zinc-blende ZnS (space group #216), H–H complex (H$_{\mathrm{i}}$–H$_{\mathrm{i}}$), charge 0, atom: S with 4 Zn at 2.32 to 2.37 Å, 2.8 Å from the defect by r2SCAN -> ground-state Bader charge of S -0.93 e, S Bader charge variation ΔQ with respect to the perfect lattice 0.01 e